DFT results

Within r2SCAN, the fcc Ir Σ5(001) twist GB with Ru solute (substituting for Ir, 2.71 solute atoms per nm²) is found to have a closest Ru-Ir approach of 2.64 Å, a QTAIM (Bader) atomic charge of the Ru solute of 0.40 e and a segregation-induced normal expansion of the grain boundary, relative to the undecorated boundary of -0.02 Å. Within RPBE on r²SCAN geometries, potassium diffusion by exchange with a vacancy in trigonal V$_{2}$N (P-31m) (on V's site, paired with a vacancy of V, rich limits set by the pure elements or spontaneous vacancies, ignoring other compounds) (remark: the same calculation in r2SCAN missed its lab check; diffusion in real samples may be far faster) is found to have an activation energy of diffusion with equilibrium vacancies, V-rich of 4.18 eV and an activation energy of diffusion with equilibrium vacancies, N-rich of 2.91 eV. Within HSE06 ΔSCF on r²SCAN+rVV10 geometries, an S atom (in F3S; bonded to 3 F, and to O of the surface) of reacted SF4 (split into F3S (on O and Zr) and F (on Zr)) on bare m-ZrO$_{2}$(-111) surface (coverage 0.75 per nm²) (remark: not checked against measurements; other products may be lower; less sure, as electrons probably drifted into a level that the hole pulls down) is found to have an E$_{B}$(S 2p3/2) − E$_{B}$(S 2p3/2 of S bonded to 4 F in gas-phase SF$_{4}$) of -2.79 eV. A Zn atom (bonded to 5 O; 3.89 Å from the defect) at interstitial H (charge +1; as a hydroxyl; nearest metals Ga at 2.6 Å, In at 2.7 Å, In at 2.7 Å, Ga at 3.0 Å and Zn at 3.4 Å) in InGaZnO$_{4}$ in the amorphous state was studied in r2SCAN (remark: not checked against measurements; a learned potential made the glass; includes a lasting rearrangement of the glass; without the cell's charged background, about 0.2 eV higher per unit of positive charge; with the core hole its sign may differ), where its initial-state ΔBE(Zn 1s) vs. the Zn mean in the defect-free film equals -0.19 eV and its initial-state contribution to the Zn 1s binding energy shift, referenced to the same atom with no defect present equals 0.00 eV.